Simulation summary

formula, space group, case, functional, electron affinity [eV]
InSnI3(1 1 0) surface, "C2/m, #12", 17.2 Å thin film, HSE06, 3.55